Task: estimate the LAK on r2SCAN geometries result for an O atom (bonded to 2 Ga and 1 Zn at 1.81 to 2.02 Å) in amorphous ternary oxide containing gallium and zinc in a mole ratio of 1 to 1 (defect-free, melt-quenched sample 1) (remark: such values missed their lab check; a learned potential made the glass).
Answer: nuclear quadrupole coupling constant C_Q of ¹⁷O 4.53 MHz

Task: estimate the DFT (r2SCAN) result for an O atom (bonded to 2 In, 1 Ga and 1 Zn; 3.24 Å from the defect) at interstitial H (charge -1; as a hydroxyl; nearest metals Zn at 2.5 Å, Zn at 2.5 Å, In at 2.6 Å, Ga at 2.7 Å and Ga at 2.9 Å) in amorphous InGaZnO4 of low density (5.53 g/cm³) (remark: such values missed their lab check; a learned potential made the glass; metals trap two of the electrons, and in HSE06 such forms are almost never as stable as charge +1).
Answer: nuclear quadrupole coupling constant C_Q of ¹⁷O 2.80 MHz and EFG asymmetry parameter η 0.39

Q: What does HSE06 on r2SCAN geometries give for an O atom (bonded to 3 Ga at 1.86 to 1.91 Å) in amorphous oxide with a metal composition of In:Ga:Zn = 1:2:1 (defect-free, melt-quenched sample 4) (remark: such values missed their lab check; a learned potential made the glass)?
A: The nuclear quadrupole coupling constant C_Q of ¹⁷O is 6.36 MHz.

Q: What does HSE06 on r2SCAN geometries give for an O atom (bonded to 3 Ga; 3.04 Å from the defect) at an O vacancy holding one H (charge +1; as H on metal; the missing O was bonded to 3 Ga; nearest metals Ga at 1.8 Å, Ga at 1.9 Å, Ga at 2.4 Å, Ga at 3.3 Å and Ga at 3.6 Å) in amorphous Ga2O3 (remark: such values missed their lab check; a learned potential made the glass)?
A: The nuclear quadrupole coupling constant C_Q of ¹⁷O is 6.36 MHz.

Q: What does r2SCAN with semicore states give for an O atom (bonded to 3 In and 1 Ga at 1.97 to 2.37 Å) in amorphous oxide with a metal composition of In:Ga:Zn = 2:2:1 (defect-free, melt-quenched sample 8) (remark: such values missed their lab check; a learned potential made the glass)?
A: The nuclear quadrupole coupling constant C_Q of ¹⁷O is -1.19 MHz.

Task: estimate the LAK on r2SCAN geometries result for an O atom (bonded to 3 In and 1 Zn; 3.24 Å from the defect) at an O vacancy holding one H (charge -1; as H on metal; the missing O was bonded to 4 In; nearest metals In at 2.2 Å, In at 2.4 Å, In at 2.5 Å, In at 2.6 Å and In at 2.6 Å) in amorphous oxide with a metal composition of In:Ga:Zn = 10:1:1 (remark: such values missed their lab check; a learned potential made the glass; it may ionize in a larger cell; metals trap two of the electrons, and in HSE06 such forms are almost never as stable as charge +1; the sign means little, as η is near 1).
Answer: nuclear quadrupole coupling constant C_Q of ¹⁷O 2.00 MHz

Q: What does LAK on r2SCAN geometries give for an O atom (bonded to 1 In, 1 Ga and 1 Zn at 1.83 to 2.12 Å) in amorphous oxide with a metal composition of In:Ga:Zn = 2:1:1 (defect-free, melt-quenched sample 2) (remark: such values missed their lab check; a learned potential made the glass)?
A: The nuclear quadrupole coupling constant C_Q of ¹⁷O is 4.52 MHz.

Task: estimate the DFT (r2SCAN) result for an O atom (bonded to 1 In, 1 Ga and 1 Zn; 3.65 Å from the defect) at an O vacancy (charge 0; the missing O was bonded to 2 In and 2 Zn; nearest metals In at 1.7 Å, In at 2.2 Å, Zn at 2.2 Å, Zn at 2.6 Å and In at 3.4 Å) in amorphous In-Ga-Zn oxide (In:Ga:Zn = 4:2:3) (remark: such values missed their lab check; a learned potential made the glass).
Answer: nuclear quadrupole coupling constant C_Q of ¹⁷O 4.01 MHz and EFG asymmetry parameter η 0.42

Task: estimate the r2SCAN with semicore states result for an O atom (bonded to 1 In and 3 Zn at 1.91 to 2.21 Å) in amorphous ternary oxide containing indium and zinc in a mole ratio of 1 to 1 (defect-free, melt-quenched sample 4) (remark: such values missed their lab check; a learned potential made the glass).
Answer: nuclear quadrupole coupling constant C_Q of ¹⁷O 2.24 MHz

Q: What does LAK on r2SCAN geometries give for an O atom (bonded to 2 In and 1 Ga; 3.98 Å from the defect) at interstitial H (charge +1; as a hydroxyl; nearest metals Ga at 2.4 Å, In at 2.5 Å, Ga at 2.6 Å, In at 2.7 Å and Ga at 2.8 Å) in amorphous ternary oxide containing indium and gallium in a mole ratio of 1 to 2 (remark: such values missed their lab check; a learned potential made the glass)?
A: The nuclear quadrupole coupling constant C_Q of ¹⁷O is 5.09 MHz.

Q: What does DFT (r2SCAN) give for an O atom (bonded to 2 In, 1 Ga and 1 Zn at 1.86 to 2.38 Å) in amorphous In-Ga-Zn oxide (In:Ga:Zn = 2:1:2) (defect-free, quenched sample 1) (remark: such values missed their lab check; a learned potential made the glass; the sign means little, as η is near 1)?
A: The nuclear quadrupole coupling constant C_Q of ¹⁷O is 2.40 MHz and the EFG asymmetry parameter η is 0.95.

Q: What does LAK on r2SCAN geometries give for an O atom (bonded to 3 In and 1 Zn; 2.91 Å from the defect) at an O vacancy holding one H (charge +1; as H on metal; the missing O was bonded to 4 In; nearest metals In at 2.2 Å, In at 2.3 Å, In at 2.5 Å, In at 2.7 Å and Zn at 2.9 Å) in amorphous ternary oxide containing indium and zinc in a mole ratio of 5 to 1 (remark: such values missed their lab check; a learned potential made the glass)?
A: The nuclear quadrupole coupling constant C_Q of ¹⁷O is 4.76 MHz.

Q: What does LAK on r2SCAN geometries give for an O atom (bonded to 2 In and 1 Ga at 1.87 to 2.36 Å) in amorphous oxide with a metal composition of In:Ga:Zn = 3:1:2 (defect-free, melt-quenched sample 3) (remark: such values missed their lab check; a learned potential made the glass; the sign means little, as η is near 1)?
A: The nuclear quadrupole coupling constant C_Q of ¹⁷O is 1.78 MHz.

Q: What does DFT (r2SCAN) give for an O atom (bonded to 4 Zn; 2.69 Å from the defect) at an O vacancy (charge +2; the missing O was bonded to 1 Ga and 3 Zn; nearest metals Zn at 2.3 Å, Zn at 2.4 Å, Ga at 2.7 Å, Zn at 2.7 Å and Zn at 3.2 Å) in amorphous ternary oxide containing gallium and zinc in a mole ratio of 1 to 5 (remark: such values missed their lab check; a learned potential made the glass)?
A: The nuclear quadrupole coupling constant C_Q of ¹⁷O is -2.00 MHz and the EFG asymmetry parameter η is 0.39.

Task: estimate the r2SCAN with semicore states result for an O atom (bonded to 1 In and 2 Ga at 1.84 to 2.14 Å) (the lower in coupling of 2 such) in amorphous oxide with a metal composition of In:Ga:Zn = 1:3:2 (defect-free, melt-quenched sample 5) (remark: such values missed their lab check; a learned potential made the glass).
Answer: nuclear quadrupole coupling constant C_Q of ¹⁷O 5.92 MHz

Task: estimate the r2SCAN with semicore states result for an O atom (bonded to 2 In and 1 Ga at 1.82 to 2.24 Å) in amorphous ternary oxide containing indium and gallium in a mole ratio of 3 to 1 (defect-free, melt-quenched sample 3) (remark: such values missed their lab check; a learned potential made the glass).
Answer: nuclear quadrupole coupling constant C_Q of ¹⁷O 5.38 MHz

Q: What does r2SCAN with semicore states give for an O atom (bonded to 2 In and 2 Zn at 1.96 to 2.14 Å) in amorphous ternary oxide containing indium and zinc in a mole ratio of 2 to 1 (defect-free, melt-quenched sample 1) (remark: such values missed their lab check; a learned potential made the glass)?
A: The nuclear quadrupole coupling constant C_Q of ¹⁷O is 2.53 MHz.

Q: What does LAK on r2SCAN geometries give for an O atom (of a hydroxyl; neighbours Ga at 1.93 Å (which has 5 O), In at 2.12 Å (5 O); H at 0.993 Å; 0.99 Å from the defect) at interstitial H (charge +1; as a hydroxyl; nearest metals Ga at 2.4 Å, In at 2.6 Å, In at 2.6 Å, In at 2.9 Å and In at 3.2 Å) in amorphous In-Ga oxide (In:Ga = 1:1) (remark: such values missed their lab check; a learned potential made the glass)?
A: The nuclear quadrupole coupling constant C_Q of ¹⁷O is 6.16 MHz and the EFG asymmetry parameter η is 0.63.

Task: estimate the LAK on r2SCAN geometries result for an O atom (bonded to 2 In and 1 Ga; 3.18 Å from the defect) at an O vacancy (charge +2; the missing O was bonded to 2 In and 1 Ga; nearest metals In at 2.2 Å, Ga at 2.3 Å, In at 2.6 Å, In at 3.0 Å and Ga at 3.4 Å) in amorphous oxide with a metal composition of In:Ga:Zn = 3:2:1 (remark: such values missed their lab check; a learned potential made the glass).
Answer: nuclear quadrupole coupling constant C_Q of ¹⁷O 3.89 MHz

Q: What does HSE06 on r2SCAN geometries give for an O atom (bonded to 2 Ga; 2.74 Å from the defect) at interstitial H (charge -1; as H on metal; nearest metals Ga at 1.6 Å, Ga at 2.5 Å, Ga at 2.8 Å, Ga at 3.0 Å and Ga at 3.3 Å) in amorphous ternary oxide containing gallium and zinc in a mole ratio of 5 to 1 (remark: such values missed their lab check; a learned potential made the glass; usually not the lowest form at this charge; the sign means little, as η is near 1)?
A: The nuclear quadrupole coupling constant C_Q of ¹⁷O is -5.46 MHz.

Task: estimate the LAK on r2SCAN geometries result for an O atom (bonded to 3 In and 1 Zn; 3.47 Å from the defect) at interstitial H (charge -1; as H on metal; nearest metals In at 2.0 Å, In at 2.1 Å, In at 2.3 Å, Zn at 2.8 Å and Ga at 3.4 Å) in amorphous oxide with a metal composition of In:Ga:Zn = 5:1:3 (remark: such values missed their lab check; a learned potential made the glass; usually not the lowest form at this charge).
Answer: nuclear quadrupole coupling constant C_Q of ¹⁷O 2.00 MHz

Q: What does DFT (r2SCAN) give for an O atom (bonded to 4 In at 2.07 to 2.27 Å) in amorphous ternary oxide containing indium and gallium in a mole ratio of 2 to 1 (defect-free, melt-quenched sample 1) (remark: such values missed their lab check; a learned potential made the glass)?
A: The nuclear quadrupole coupling constant C_Q of ¹⁷O is -1.30 MHz and the EFG asymmetry parameter η is 0.56.

Task: estimate the HSE06 on r2SCAN geometries result for an O atom (bonded to 2 In and 2 Zn; 3.26 Å from the defect) at interstitial H (charge -1; as a hydroxyl; nearest metals Zn at 2.3 Å, Zn at 2.4 Å, Zn at 2.4 Å, Zn at 2.5 Å and In at 2.8 Å) in amorphous In-Zn oxide (In:Zn = 1:5) (remark: such values missed their lab check; a learned potential made the glass; it may ionize in a larger cell; metals trap two of the electrons, and in HSE06 such forms are almost never as stable as charge +1).
Answer: nuclear quadrupole coupling constant C_Q of ¹⁷O 3.27 MHz

Task: estimate the r2SCAN with semicore states result for an O atom (bonded to 1 Ga and 2 Zn at 1.81 to 1.99 Å) in amorphous Ga-Zn oxide (Ga:Zn = 1:2) (defect-free, quenched sample 2) (remark: such values missed their lab check; a learned potential made the glass; the sign means little, as η is near 1).
Answer: nuclear quadrupole coupling constant C_Q of ¹⁷O -2.98 MHz